According to r2SCAN meta-GGA, a carbon-on-boron substitution (C(B)) (next to 1 As and 3 P) in B₇P₂As₃Sb₂ (space group R3m) (substituted fraction x = 1/28) has a lattice constant a of 3.433 Å, a lattice constant c of 58.76 Å, a mean distance from the doped site to its 4 nearest neighbours of 2.076 Å and a change in volume per atom of -0.350 %.